{"formula": "CsTmS2", "sg": "P63/mmc", "xc": "self-consistent phonons (a learned potential corrected by PBEsol, on DFT's structure as the potential relaxed it when warm)", "volume at 300 K by SCPH in a potential corrected to PBEsol [Å³ per atom]": 27.41, "anharmonicity σ at 300 K by SCPH as relaxed by a learned potential corrected to PBEsol": 0.24}